DFT results

Hf3Fe4Ga (R-3m) was studied in MACE-MPA-0 (machine-learned potential), where its shear modulus (Hill average) equals 85.89 GPa, its Young's modulus (Hill average) equals 217.4 GPa, its elastic constant C11 equals 278.0 GPa, its elastic constant C12 equals 101.8 GPa, its elastic constant C13 equals 90.50 GPa and its elastic constant C33 equals 271.7 GPa.

Within r2SCAN, Co4SiGe (Pmc21) (remark: doubtful) is found to have a shear modulus (Hill average) of 101.4 GPa, a Young's modulus (Hill average) of 263.2 GPa, a Poisson's ratio (Hill average) of 0.297, a longitudinal speed of sound in a polycrystal of 6.415 km/s, a transverse speed of sound in a polycrystal of 3.445 km/s and an elastic Debye temperature of 516.6 K.

Within PET-OMAD-S (machine-learned potential), monoclinic AgAlTiS4 (C2) is found to have a shear modulus (Hill average) of 13.05 GPa, a Young's modulus (Hill average) of 34.45 GPa, a Poisson's ratio (Hill average) of 0.320, a longitudinal speed of sound in a polycrystal of 3.835 km/s, a transverse speed of sound in a polycrystal of 1.974 km/s and an elastic Debye temperature of 234.8 K.

orthorhombic Ba3ZnAlSn2 (Imm2) was studied in PET-MAD-S 1.6 (machine-learned potential), where its shear modulus (Hill average) equals 18.51 GPa, its Young's modulus (Hill average) equals 46.58 GPa, its Poisson's ratio (Hill average) equals 0.258, its longitudinal speed of sound in a polycrystal equals 3.381 km/s, its transverse speed of sound in a polycrystal equals 1.930 km/s and its elastic Debye temperature equals 194.4 K.